Simulation summary

Crystal  Case  Method  Remark  Log10 of the net rate per site in s⁻¹, ignoring competing reactions (150 °C)  Log10 of the net rate per site in s⁻¹, ignoring competing reactions (250 °C)  Log10 of the net rate per site in s⁻¹, ignoring competing reactions (350 °C)  Log10 of the net rate per site in s⁻¹, ignoring competing reactions (450 °C)
bare Cu(110)  reaction Ru(tmm)(CO)3 → C7H5O3Ru* + H* (by C-H scission; Ru(tmm)(CO)3 = tricarbonyl(trimethylenemethane)ruthenium), 1.08 nm² cell, gas at 10 Pa  transition-state theory on optB88-vdW//r2SCAN+rVV10  r2SCAN+rVV10 missed its lab check on sticking probabilities; a higher saddle may lie on the way; assumes that the H is carried off; the adsorbed molecule has a nearly broken bond; with estimated vibrations  0.7  3.1  4.1  4.1